gallium scandium indium nitride GaSc₂In₂N₅ (C2/m, No. 12)
functional: r2SCAN meta-GGA
elastic Debye temperature: 627.9 K